Q: What does r2SCAN with semicore states give for an O atom (bonded to 2 Ga and 1 Zn at 1.81 to 1.99 Å) in amorphous InGaZnO4 of low density (5.24 g/cm³) (defect-free, quenched sample 4) (remark: such values missed their lab check; a learned potential made the glass)?
A: The oxygen-17 quadrupolar coupling C_Q is 5.01 MHz.